First-principles data

Crystal, System, Theory, "Change in activation energy on including ZPE, with the adsorbed state as the initial state [eV]", ΔE_ZPE of the TS with respect to the separated reactants [eV], Zero-point energy correction to the adsorption energy before reaction [eV]
α-cristobalite SiO2(101) with 4.9 Q3 silanols (single Si-OH) per nm², "reaction O-AlMe2* + NH3 → O-AlMe(NH2)* + CH4 (co-reactant's ligand exchange; following O-H* + AlMe3 → O-AlMe2* + CH4; the grafted Al is bonded to one O and one OH of the surface), 1.63 nm² cell", r²SCAN+rVV10, -0.08, 0.01, 0.09